- Hf2CSb (R-3m): r²SCAN formation energy per atom -0.78 eV/atom
- titanium monosilicide (P2_1/m): r2SCAN+SOC near-Fermi-level density of states (DOS, window half-width ≈ 0.4 eV) 0.438 states/eV per atom
- Zn2CdMg2O5 (R3m): PBEsol0 volume per atom 12.3 Å³/atom
- AuGaIn2O6 (P-1): r²SCAN density ρ 8.507 g/cc, average nearest-neighbour interatomic distance 2.011 Å, a-axis lattice constant 3.235 Å, lattice parameter b 5.326 Å, cell length c 6.859 Å, avg. NN distance at the Ga site (6 neighbors) 2.040 Å
- Al2RbCsS4 (C2): PBEsol+D3(BJ)+SOC electron effective mass m* 0.33 m_0
- MnP-type SnPd: GGA-PBEsol near-Fermi-level density of states (DOS, window half-width ≈ 0.4 eV) 0.263 states/eV per atom
- NbV2B6 (P6/mmm): MS2 (remark: doubtful: it includes the strain energy of another functional's geometry) formation energy per atom -0.68 eV/atom
- Zn3MgNa2Rb2As4 (Fmm2), pressure: 4.5 GPa: DSH theoretical min. direct gap 1.571 eV
- SnPbSc2O6 (R3), (0001) biaxial strain, ε = +3%: HSE volume per atom 13.5 Å³/atom
- Ga5InSb6 (R3): PET-MAD-S 1.6 (machine-learned potential) formation energy per atom -0.22 eV/atom
- PbIn3 (Pm-3m): BEEF-vdW bulk elastic modulus 31 GPa
- Al5C3N (P6_3mc), +0.5% strain applied along the [11-20] axis: r²SCAN elastic strain energy 0.270 meV atom⁻¹, applied uniaxial stress (σ > 0 for tension) 1.526 GPa
- AuCu2SbSe4 (I-42m): PET-OMat-S (machine-learned potential) (remark: doubtful: the cell and its end members may not have kept one structure) energy relative to the composition-weighted average of Cu3SbSe4 and Au3SbSe4 in their I-42m forms 3.751 meV atom⁻¹
- La3LuO6 (P3m1), +3.6% uniaxial strain along [0001]: r²SCAN a-axis lattice constant 3.821 Å, cell length c 12.49 Å, density ρ 7.233 g/cc, average nearest-neighbour interatomic distance 2.356 Å, shortest Lu–X distance (X in the first shell) 2.186 Å, maximum first-shell Lu–neighbour separation r_max 2.247 Å
- Rb3TeH (Pm-3m): LDA formation energy per atom -0.86 eV/atom
- Cd3HgSe2Te2 (Cmm2): TPSSh theoretical VBM–CBM gap 0.83 eV